Calculated properties

Q: What does harmonic transition-state theory on r2SCAN+rVV10//rev-vdW-DF2 give for the reaction step from Al(CH₃)₃* and RuCl₂(CO)₃* to Al(CH₃)₃Cl* and RuCl(CO)₃* on the Ru(0001) facet (remark: the same calculation in rev-vdW-DF2 missed its lab check on barriers; only an estimate, as no saddle converged; further bonds break past the saddle)?
A: The log10 of the forward rate constant in s⁻¹ (200 °C, per site at unit coverages) is 5.5, the log10 of the forward rate constant in s⁻¹ (300 °C, per site at unit coverages) is 6.6 and the log10 of the forward rate constant in s⁻¹ (400 °C, per site at unit coverages) is 7.5.

Q: What does RPBE ΔSCF on r2SCAN+rVV10 geometries give for a Hf atom (in C6H18HfN3; bonded to 3 N, and to 3 Ir of the surface) of the adsorbed product of the step Hf(NMe2)4 → Hf(NMe2)3* + NMe2* on clean Ir(111) surface (coverage 0.98 per nm²) (remark: not checked against measurements; the product may have lower forms; less sure for a transition metal in a compound)?
A: The core-level Hf 4f7/2 binding-energy shift (relative to Hf bonded to 4 N in gaseous Hf(NMe2)4, after adding the adsorbate-free surface's work function) is 0.28 eV.

Q: What does harmonic transition-state theory on rev-vdW-DF2 give for the reaction Mo(PF3)6* → Mo(PF3)5* + PF3* on Si-terminated tetragonal MoSi2(112) precovered with 15.7 Si per nm² (1.65 nm² cell) (remark: this method missed its lab check on clean surfaces' barriers; the surface itself rearranges; the layer rearranges into a lower form than its reference; the search may have missed a lower arrangement of the layer; the layer is metastable)?
A: The log10 of the forward rate constant in s⁻¹ (200 °C) is 2.9, the log10 of the forward rate constant in s⁻¹ (300 °C) is 4.7, the log10 of the forward rate constant in s⁻¹ (400 °C) is 6.0, the log10 of the backward rate constant in s⁻¹ (300 °C, per site at unit coverages) is -0.5 and the log10 of the reaction probability per collision from the gas (300 °C) is -5.2.

Q: What does ωB97X-D3(BJ) give for gaseous Hf(NH2)(NMe2)3⁺ (doublet, cation of: amidotris(dimethylamido)hafnium)?
A: The zero-point energy is 7.341 eV.

Task: estimate the LAK on r2SCAN geometries result for an O atom (bonded to 3 In and 1 Ga at 1.93 to 2.58 Å) in amorphous oxide with a metal composition of In:Ga:Zn = 3:1:2 (defect-free, quenched sample 6) (remark: such values missed their lab check; a learned potential made the glass; the sign means little, as η is near 1).
Answer: quadrupole coupling C_Q of ¹⁷O -2.47 MHz

Task: estimate the HSE06-D3//r2SCAN+rVV10 result for CF$_{2}$ on chlorinated monoclinic HfO$_{2}$($\bar{1}$11) with 2.3 singly coordinated (terminal) and 6.9 bridging Cl per nm² (coverage 0.76 per nm², intact) (remark: not checked against measurements; at best metastable, as a reacted form is lower in r2SCAN+rVV10).
Answer: adsorption energy (negative if bound) -0.30 eV

Q: What does DFT (LDA) give for Hf$_{0.5}$Zr$_{0.5}$O$_{2}$:Y (Pca2₁, 18.8% cation-site substitution, 4.69% of O sites vacant for charge balance) (stress-free, one quasi-random Hf13Zr13Y6O61 cell, single domain, axis 1 the long one and 3 along the polarization as counted from fluorite) (remark: not checked against measurements; the polar phase is strongly distorted; a more distorted form of the stress-free polar phase is lower)?
A: The elastic constant C11 is 319 GPa, the elastic constant C22 is 392 GPa, the elastic constant C33 is 374 GPa, the elastic constant C23 is 135 GPa, the elastic constant C13 is 108 GPa and the elastic constant C12 is 141 GPa.

Q: What does PW6B95-D3(BJ)//ωB97X-D3(BJ) give for the reactant complex (RC) of the oxidative addition RhCl(PF₃)₂(g) + SiH₂Cl₂(g) → Rh(SiH₂Cl)Cl₂(PF₃)₂(g) (calculated as a singlet) (remark: not checked against measurements)?
A: The enthalpy at 298 K relative to the separated reactants is -71.5 kJ/mol.